Calculated properties

With PBEsol with the coupling to phonons, we obtain for YRh₆Si₄ (P6̄m2) a Sommerfeld coefficient γ of 11.05 mJ/(mol K²).
With PBEsol with the coupling to phonons, we obtain for Ti₂TaO (R3̄m) a Sommerfeld coefficient γ of 8.33 mJ/(mol K²).
Calculations on Th₂Sc (I4/mmm) with PBEsol with the coupling to phonons yield a Sommerfeld coefficient γ of 13.18 mJ/(mol K²).
With PBEsol with the coupling to phonons, we obtain for RaMg (Pm-3m) a Sommerfeld coefficient γ of 4.24 mJ/(mol K²).